compound; case; functional; remark; result
otherwise Cl-passivated Si(001)-2×1 surface with rebonded SB steps; reaction CH3* + H* → CH4(g) (recombinative desorption) at two neighbouring rebonded atoms at a step's foot (Si-CH3 and Ge-H), 4.73 nm² supercell; r2SCAN+rVV10; this method missed its lab check on barriers; "E_act 2.65 eV; reverse barrier height with respect to the products in their adsorbed state 0.90 eV"
α-cristobalite SiO2(101) with 4.9 ≡Si-OH per nm² (one OH per surface Si bearing it); "etch step (*NH)(*O)2SiF + HF(g) + HF(g) → (*O)2SiF2···*NH2 + HF(g) (HF adding across the Si-N back bond, with a second HF as the proton's relay; NH in place of one of the site's O neighbours), 1.63 nm² supercell"; rev-vdW-DF2//r2SCAN+rVV10; r2SCAN+rVV10 missed its lab check on barriers; "barrier height measured from the adsorbed state 0.51 eV; ETS − E_separated reactants -0.48 eV; energy barrier of the back reaction from the adsorbed products 0.28 eV"
Si(100)-(2×1) slab fully Br-capped at the dimers, one Br per dimer atom; etch step Br2(g) → Br (near the surface, with no covalent bond to it) + Br (on its neighbour Si), with none of the surface's bonds parted, where Br isn't free, but shares its unpaired electron with Br, 2.9 Å away (the first reaction of Br2 near the Si-Si back bond of (*Si)2(*SiBr)SiBr), 1.18 nm² supercell; r2SCAN+rVV10; "this method missed its lab check on barriers; a higher saddle may lie on the way; a lower path may exist; a spin crossing wasn't calculated; a structure isn't fully relaxed; another bond may react more easily; the saddle may be that of another motion"; "barrier height measured from the adsorbed state 1.50 eV; ETS − E_separated reactants 1.25 eV; reverse activation energy 0.04 eV; effective activation energy Ea,eff (largest uphill climb from any state to a later one) 1.50 eV"